{"compound": "C4H6N6O3", "space_group": "C2/c", "method": "r²SCAN", "hole mass (harmonic mean over directions) [m_e]": 4.100}